With PET-OMat-S (machine-learned potential), we obtain for ordered ZnGeAs1.5P0.5 [#5] a transverse sound velocity v_t of the polycrystalline aggregate of 2.874 km s⁻¹ and a Debye temperature from elastic constants of 334.7 K.
With DFT (PBE), we obtain for the ordered Mg0.5Zn0.5Se(10-10) surface [#186] (film 3.6 angstroms in thickness) a mean nearest-neighbour (NN) spacing of 2.427 Å, a film thickness (nucleus to nucleus) of 2.470 Å and a min. internuclear distance of 2.390 Å.